Calculated properties

r2SCAN+rVV10 predicts that the etch step (*O)3SiF + HF(g) + H2O(g) → (*O)2SiF2 + *OH + H2O(g) (HF breaking the Si-O back bond, with H2O as the proton's relay; once the site has reacted with 1 HF) on siloxane-terminated α-quartz SiO₂(0001), bare (1.44 nm² slab model) (remark: this method missed its lab check on barriers) has an activation barrier (from the adsorbed state) of 0.59 eV, a transition-state energy (relative to the separated reactants) of -0.33 eV and a reverse barrier (from the adsorbed products) of 0.09 eV.